Simulation summary

Q: What does BEEF-vdW give for As1 In2 Pd3 (Cmc2₁) (remark: doubtful: it includes the strain energy of another functional's geometry)?
A: The E_f is -0.36 eV per atom.

Q: What does DFT (LDA) give for Zr2Pt3Se10 (C2/m) (remark: doubtful: it includes the strain energy of another functional's geometry)?
A: The E_f is -0.73 eV per atom.

Q: What does DFT-r2SCAN give for Sc2SbTe (R-3m)?
A: The E_f is -1.25 eV per atom.

Task: estimate the rMS-RPBEl result for Au2Cu3 (I4/mmm) (remark: doubtful: it includes the strain energy of another functional's geometry).
Answer: E_f -0.05 eV per atom

Q: What does PET-OMat-S (machine-learned potential) give for B1 Rh2 Zn1 (Cmcm)?
A: The E_f is -0.43 eV per atom.

Task: estimate the MACE-MPA-0+D3(BJ) (machine-learned potential) result for As2 Na3 Sb1 Sr3 (P6̄2m).
Answer: E_f -0.90 eV per atom

Task: estimate the WC result for ordered Mg₀.₅Hg₀.₂₅Zn₀.₂₅S (I4̄2m) (remark: doubtful: it includes the strain energy of another functional's geometry).
Answer: E_f -0.97 eV per atom

Q: What does r2SCAN+SOC give for Hf2 Mg1 Zr1 (P4mm) (remark: doubtful: it includes the strain energy of another functional's geometry)?
A: The E_f is 0.02 eV per atom.

Task: estimate the DFT-HSE06 result for Cu2 Pd3 (P4/mmm) (remark: doubtful: it includes the strain energy of another functional's geometry).
Answer: E_f -0.16 eV per atom

Q: What does r2SCAN-L give for Au3 Hg4 Mg2 (C2/m) (remark: doubtful: it includes the strain energy of another functional's geometry)?
A: The E_f is -0.07 eV per atom.

Q: What does DFT-r2SCAN give for ordered La₃MnIn₀.₅Ga₀.₅S₇ (P3) (remark: not the ground state)?
A: The E_f is -1.97 eV per atom.

Task: estimate the MACE-MPA-0 (machine-learned potential) result for MgSc2SnO6 (P-3m1) (remark: doubtful: it relaxed to a cell whose proportions differ from the given one's by over 8%).
Answer: E_f -2.75 eV per atom